r2SCAN meta-GGA predicts that Ba₂MgZnN [P4/mmm] has an E_f of -0.3 eV per atom.

rev-vdW-DF2 gives InSeBr (indium selenide bromide) [P6₃mc] (remark: without LO-TO splitting) a top zone-centre optical mode of 209 1/cm.